DFT results

BaCaZn (P4/mmm) was studied in GGA-PBEsol (remark: without LO-TO splitting), where its highest optical phonon frequency at Γ equals 167 cm⁻¹.
Within GGA-PBEsol, Pb3BeN2O (P4/mmm) is found to have a lowest zone-center optical phonon frequency (negative if imaginary) of -218.1 cm⁻¹.
CuSnAs2 (I-42d) was studied in optPBE-vdW, where its enthalpy of formation equals 0.0 eV atom⁻¹.
Nb2Mo2CN2 (Imm2) was studied in r²SCAN, where its enthalpy of formation equals -0.6 eV atom⁻¹.
VPd2Al (Fm-3m) was studied in AM05 (remark: not the ground state), where its atomic volume equals 14 A^3/atom.
Within rSCAN, Be5Hf (P6/mmm) is found to have a calculated band-gap energy of 0.0 eV.
MgHg4Se2Te3 (I-4m2) was studied in HISS, where its atomic volume equals 32 A^3/atom.
Ni2SnSb (P-6m2) (-1.2% biaxial strain in the (0001) plane) was studied in GGA-PBEsol, where its atomic volume equals 17 A^3/atom.
Within GGA-PBEsol, LaTiPt2Ge2 (P-3m1) is found to have a bulk modulus K of 134 GPa.
Within LDA, Ru3NbN4 (Pm-3m) (remark: doubtful) is found to have a maximum local spin moment of 0.000 μB.
Within AM05, NiAu2Ag (Cm) (remark: doubtful: it includes the strain energy of another functional's geometry) is found to have an enthalpy of formation of 0.1 eV atom⁻¹.
Ag2HfCl6 (P-31m) was studied in LDA (remark: doubtful), where its orientationally averaged effective hole mass (harmonic average) equals 1.319 m0.